First-principles data

With DFT-PBEsol, we obtain for the oxygen-vacancy pair (O(i)–Va(Ta)) in cubic Ta (space group Im-3m) (remark: not checked against measurements) a site energy of O relative to its most favourable site, E_f − E_f,min of 2.15 eV.